DFT results

We ran r2SCAN+U on PuKRbCl<sub>6</sub> (Cc, no. 9) and found that its ΔH<sub>f</sub> is -2.19 eV/atom.

We ran r2SCAN+rVV10 on ScFr<sub>2</sub>Te<sub>3</sub> (Cmcm, no. 63) and found that its ΔH<sub>f</sub> is -1.27 eV/atom.

We ran DFT-r2SCAN on KNO<sub>2</sub> (P2<sub>1</sub>/c, no. 14) and found that its ΔH<sub>f</sub> is -0.98 eV/atom. Experiment gives KNO2 (phase not stated) a formation enthalpy of -0.959 eV/atom (298 K).

We ran DFT-r2SCAN on CaLaGa (P63/mmc) and found that its ΔH<sub>f</sub> is -0.52 eV/atom.

We ran r2SCAN+rVV10 on Li<sub>3</sub>CmTe<sub>3</sub> (R-3, no. 148) and found that its ΔH<sub>f</sub> is -1.30 eV/atom.

We ran DFT-r2SCAN on AuY<sub>4</sub>O<sub>7</sub> (C2/m, no. 12) and found that its ΔH<sub>f</sub> is -3.11 eV/atom.

When VZnO<sub>3</sub> (P-1, no. 2) is calculated with r2SCAN+U, the ΔH<sub>f</sub> is -2.07 eV/atom.

When AgPd<sub>4</sub>Sc (C2/m, no. 12) is calculated with DFT-r2SCAN, the ΔH<sub>f</sub> is -0.53 eV/atom.

When Al<sub>2</sub>Ir<sub>2</sub>Co<sub>2</sub>FeTi (P-4m2, no. 115) is calculated with DFT-r2SCAN, the ΔH<sub>f</sub> is -0.73 eV/atom.

When Al<sub>5</sub>Pt<sub>3</sub>Sr<sub>2</sub> (Cmc2<sub>1</sub>, no. 36) is calculated with DFT-r2SCAN, the ΔH<sub>f</sub> is -0.82 eV/atom.

When Nb2V4Fe3N3 (C2/c) is calculated with DFT-r2SCAN, the ΔH<sub>f</sub> is -0.72 eV/atom.

We ran DFT-r2SCAN on AuIrY<sub>2</sub> (P4/mmm, no. 123) and found that its ΔH<sub>f</sub> is -0.90 eV/atom.

When ZrInKBr<sub>6</sub> (P-31c, no. 163) is calculated with r2SCAN+rVV10, the ΔH<sub>f</sub> is -1.48 eV/atom.

We ran DFT-r2SCAN on MoGdB<sub>4</sub> (Pbam, no. 55) and found that its ΔH<sub>f</sub> is -0.64 eV/atom.

We ran DFT-r2SCAN on SrCm<sub>2</sub>F<sub>8</sub> (C2/m, no. 12) and found that its ΔH<sub>f</sub> is -4.21 eV/atom.

We ran DFT-r2SCAN on In<sub>3</sub>Sr<sub>9</sub>O<sub>2</sub> (P-3m1, no. 164) and found that its ΔH<sub>f</sub> is -1.11 eV/atom.

We ran DFT-r2SCAN on Au<sub>5</sub>Ag<sub>2</sub>La<sub>5</sub> (C2/m, no. 12) and found that its ΔH<sub>f</sub> is -0.70 eV/atom.

We ran DFT-r2SCAN on CuRhZr<sub>4</sub> (P4/mmm, no. 123) and found that its ΔH<sub>f</sub> is -0.35 eV/atom.

When C<sub>6</sub>H<sub>2</sub>O<sub>2</sub>N<sub>2</sub>Cl<sub>2</sub> (P-1, no. 2) is calculated with r2SCAN+rVV10, the ΔH<sub>f</sub> is 0.05 eV/atom.

We ran DFT-r2SCAN on CuPdV (P4/nmm, no. 129) and found that its ΔH<sub>f</sub> is -0.13 eV/atom.

When LiBaPuO5 (C2/c) is calculated with r2SCAN+U, the ΔH<sub>f</sub> is -2.62 eV/atom.

When Cu<sub>2</sub>BaSe<sub>2</sub> (Fddd, no. 70) is calculated with DFT-r2SCAN, the ΔH<sub>f</sub> is -0.99 eV/atom.

We ran DFT-r2SCAN on Pt<sub>4</sub>SrSb<sub>6</sub> (C2/c, no. 15) and found that its ΔH<sub>f</sub> is -0.69 eV/atom.

We ran DFT-r2SCAN on Rb<sub>2</sub>U<sub>3</sub>O<sub>14</sub>Se<sub>2</sub> (P-1, no. 2) and found that its ΔH<sub>f</sub> is -2.50 eV/atom.

We ran r2SCAN+rVV10 on C<sub>12</sub>H<sub>8</sub>Cl<sub>2</sub>N<sub>2</sub>O<sub>5</sub> (Cc, no. 9) and found that its ΔH<sub>f</sub> is -0.36 eV/atom.

We ran DFT-r2SCAN on ordered Ba<sub>0.375</sub>Ca<sub>0.625</sub> (R-3m, no. 166) and found that its ΔH<sub>f</sub> is 0.04 eV/atom.

We ran DFT-r2SCAN on Rh<sub>5</sub>ZrSc<sub>2</sub>Si<sub>2</sub> (P4/mbm, no. 127) and found that its ΔH<sub>f</sub> is -1.05 eV/atom.

We ran DFT-r2SCAN on AcZn2VN4 (I-42m) and found that its ΔH<sub>f</sub> is -0.84 eV/atom.

We ran DFT-r2SCAN on IrFeZrSc (F-43m, no. 216) and found that its ΔH<sub>f</sub> is -0.57 eV/atom.

We ran r2SCAN+rVV10 on V<sub>2</sub>NbSe<sub>4</sub>S<sub>2</sub> (P3m1, no. 156) and found that its ΔH<sub>f</sub> is -0.97 eV/atom.

We ran r2SCAN+rVV10 on AuTeCl<sub>8</sub> (P-1, no. 2) and found that its ΔH<sub>f</sub> is -0.61 eV/atom.

When Na3Pr2SmSe6 (C2/m) is calculated with r2SCAN+rVV10, the ΔH<sub>f</sub> is -1.96 eV/atom.